trigonal NiIn$_{2}$Te$_{4}$ in P$\bar{3}$m1, #164
functional: HSE
calculated VBM–CBM gap: 1.21 eV

trigonal LiPaUO$_{6}$ in P321, #150
functional: DD-r²SCANH with spin-orbit coupling
calculated VBM–CBM gap: 3.42 eV

tetragonal AcBiOS$_{2}$ in P4/nmm, #129
functional: HSE
calculated VBM–CBM gap: 1.30 eV

tetragonal Ca$_{2}$CrMn$_{2}$P$_{2}$O$_{2}$ in I4/mmm, #139
functional: r²SCAN
calculated VBM–CBM gap: 0.00 eV

Au2IrWSe6 in P63/mcm
functional: r²SCAN+rVV10
calculated VBM–CBM gap: 0.00 eV

orthorhombic VNi$_{3}$P$_{3}$ in Cmc2$_{1}$, #36
functional: r²SCAN+rVV10
calculated VBM–CBM gap: 0.00 eV

WFe3Ge4 in R3
functional: r²SCAN+rVV10
calculated VBM–CBM gap: 0.00 eV

orthorhombic Ni$_{4}$PdPt in Amm2, #38
functional: r²SCAN
calculated VBM–CBM gap: 0.00 eV